Simulation summary

- monoclinic Ag2HgSiTeSe3 in Cm, n-type carriers: r2SCAN + SOC (remark: The undoped crystal's own electrons and holes change the coefficient by 10 μV/K or more up to 10¹⁸ per cm³ at 600 K and up to 10¹⁹ at 900 K, and the second set's often at heavier doping and lower temperature too. Those values hang on the gap, and on giving electrons and holes the same relaxation time. r2SCAN usually makes a gap too narrow. HSE06 gives these bands a gap of 0.81 eV) thermopower S with 1e+18 carriers/cm³ at 300 K -220 μV/K, thermopower S with 1e+19 carriers/cm³ at 300 K -79 μV/K, thermopower S with 1e+20 carriers/cm³ at 300 K -47 μV/K
- monoclinic SmTiO3Cl in C2/m, n-type carriers: r2SCAN + SOC (remark: The electrons are so heavy that they may hop rather than move in bands, which the calculation assumes) thermopower S with 1e+18 carriers/cm³ at 300 K -734 μV/K, thermopower S with 1e+19 carriers/cm³ at 300 K -536 μV/K, thermopower S with 1e+20 carriers/cm³ at 300 K -338 μV/K, thermopower S with 1e+21 carriers/cm³ at 300 K -141 μV/K